Computed values

r2SCAN meta-GGA gives tetragonal Be2PtS3 (P-4m2) a ΔE_f of -0.98 eV atom⁻¹. r2SCAN meta-GGA predicts that Mg3SiS4I2 (C2) has a ΔE_f of -1.19 eV atom⁻¹. r2SCAN meta-GGA gives tetragonal BaIr2Si2 (I4/mmm) a ΔE_f of -0.90 eV atom⁻¹. DFT (PBE) predicts that YOsIrB2 (F222) has a ΔE_f of -0.63 eV atom⁻¹. r2SCAN+U gives tetragonal Sr2NiO3Cl (P4/nmm) a ΔE_f of -2.34 eV atom⁻¹. r2SCAN meta-GGA gives tetragonal HfMnIr2 (P4/mmm) a ΔE_f of -0.84 eV atom⁻¹. r2SCAN+U predicts that triclinic Cs2LiCr3F10 (P-1) has a ΔE_f of -2.96 eV atom⁻¹. DFT (PBE) predicts that TiMo4B15 (P-6m2) has a ΔE_f of -0.40 eV atom⁻¹.